First-principles data

RPBE-D3//r2SCAN+rVV10 gives atomic Cl adsorbed on fluorinated hexagonal La2O3(0001), with 15.0 F per nm² (0.83/nm² coverage) (remark: not checked against measurements; one of several forms of this termination; the surface is metastable, as it has a lower form) an adsorption energy E_ads (negative = exothermic) of -1.21 eV and an adsorption energy relative to ½ Cl2 of 0.08 eV.
a collision-limit estimate on CCSD(T)//PBE0-D3(BJ) predicts that the gas-phase reaction GeF3Cl → GeF2Cl + F (remark: not checked against measurements) has a maximum possible log10 k∞ at 200 °C, k∞ in s⁻¹ of -39.4, a maximum possible log10 k∞ at 300 °C, k∞ in s⁻¹ of -29.4 and a maximum possible log10 k∞ at 400 °C, k∞ in s⁻¹ of -22.4.
DFT (LDA) gives rutile TiO2 with 1 Ga for Ti and 1 Ta for Ti in 8 formula units (lowest arrangement found, stress-free, space group Cm, the ideal rutile cell's axes a ≤ b, single domain at 0 K and fixed strain) (remark: the same calculation in r2SCAN+rVV10 missed its lab check; seems to include a switch that may be irreversible; the cell is polar, so this may be a frozen ferroelectric's response; undoped rutile TiO2 comes out much too soft) a b-axis relative permittivity between −1 and +1 MV/cm of 161, a field-induced polarization at 1 MV/cm along the b axis, for the stiffer field polarity of 10.68 μC cm⁻², an ESD at 1 MV/cm along b (stiffer bias polarity) of 5.16 J/cm³, a P(1 MV/cm) − P(0) along the softer sense of b of 17.61 μC cm⁻² and a stored energy density U under an electric field of 1 MV/cm in the more polarizable sense along b of 5.46 J/cm³.
DFT-r2SCAN predicts that an extra Cl atom in amorphous Ti35Si22N43 (in one cell, at the highest saddle of the easiest endless path, with nearby atoms Ti 2.37, Ti 2.38, N 2.42, N 2.42, Ti 2.44, N 2.49, Ti 2.55 Å away, without zero-point energy) (remark: not checked against measurements; for H in metallic glasses such barriers are mostly above the measured ones; a learned potential made the glass) has a per-atom activation energy of the permeation coefficient with Cl2 gas as the reference state of 2.96 eV.
PBEsol + defect scattering theory gives Al8Mo3 in C2/m (cell with β = 101°) (remark: not checked against measurements; this defect holds the excess only below a site fraction of about 2e-11 at 400 °C; only the initial slope, as a whole at.% may add far less; may not be converged with the cell's size) a residual resistivity per at.% of excess Al (dilute limit, with Mo vacancy as the compensating defect, at the 2a Mo site) of 289 μΩ cm.
r2SCAN+rVV10//rev-vdW-DF2 predicts that Ir(CH2CCH2) adsorbed on Ir(111) (remark: the same calculation in rev-vdW-DF2 missed its lab check) has a formation energy, ΔE_form, using solid Ir, CH4 gas and H2 gas as references of 3.99 eV.
r2SCAN molecular dynamics predicts that one impact of a neutral 15 eV Ar atom on bare (100) face of Si with tilted dimers in p(2×2) periodicity (incident along the normal, aimed at a point 0.1 Å from the middle of the widest gap between the top atoms, on a line that passes 2.00 Å from Si 1.4 Å below the top and 0.10 Å from Si 2.7 Å below the top, slab at 0 K, depths below the host's highest atom, negative above it) (remark: one trajectory, not a mean) has a projectile kinetic energy Ek at time 87.7 fs of 0.03 eV, a projectile kinetic energy Ek at time 212.7 fs of 0.04 eV, a projectile kinetic energy Ek at time 338.7 fs of 0.24 eV, a projectile kinetic energy Ek at time 464.7 fs of 0.39 eV and a projectile kinetic energy Ek at time 587.7 fs of 0.49 eV.
DFT-r2SCAN gives an In atom (bonded to 5 O; 3.20 Å from the defect) at interstitial H (charge -1; as H on metal; nearest metals Zn at 1.6 Å, Zn at 1.7 Å, In at 3.2 Å, In at 3.2 Å and Ga at 3.3 Å) in amorphous InGaZnO4 (remark: not checked against measurements; a learned potential made the glass; usually not the lowest form at this charge; without the cell's charged background, about 0.2 eV higher per unit of positive charge; with the core hole its sign may differ) an initial-state In 1s core-level shift (CLS) from the mean In binding energy in the defect-free film of 0.39 eV and a defect-induced initial-state shift in the In 1s binding energy of the same atom of 0.00 eV.
transition-state theory on CCSD(T)//PBE0-D3(BJ) predicts that the gas-phase reaction GaH2(OiPr) → GaH3 + Me2CO (remark: not checked against measurements; the saddle lies below the separated products) has a log10[k∞(200 °C)/s⁻¹] of -0.3, a log10[k∞(300 °C)/s⁻¹] of 2.1 and a log10[k∞(400 °C)/s⁻¹] of 3.7.
DFT-r2SCAN predicts that C_Ga at the perfect screw dislocation in gallium monoarsenide (GaAs) in F-43m, no. 216 (Burgers vector 1/2⟨110⟩, line along ⟨110⟩, core structure: glide set, reconstructed with a double period, one defect per 16.0 Å of line) (remark: not checked against measurements) has a (+1/-1) transition level above the bulk valence band maximum for the defect at the dislocation core of 0.43 eV and a +1/0 charge-state transition energy in the bulk crystal, away from the dislocation, referenced to the bulk valence band edge of 0.85 eV.
PBE0-D3(BJ) on r2SCAN+rVV10 geometries predicts that the reaction Al-N + H2O → Al-OH + H-N of one molecule with one Al-N bond in a-Al3O3N (r(Al–N) = 1.87 Å, one bond selected for low ETS, attacked Al CN = 2 (O) + 2 (N), leaving N CN = 4 (Al), θ(Al–N–Al) = 82°/110°/156° to this bond) (remark: the same calculation in r2SCAN+rVV10 missed its lab check on reaction energies; a learned potential made the glass; other bonds change too; the search is unsure in glasses with a metal) has an E(product) − E(empty glass) − E(free molecule) of -0.31 eV.
PBE0-D3(BJ)//ωB97X-D3(BJ) gives the dissociation of an isolated NiO(OH) molecule into Ni(OH) and O⁻ upon capture of a free electron (remark: not checked against measurements) a thermodynamic threshold (T = 0 K) of 2.48 eV.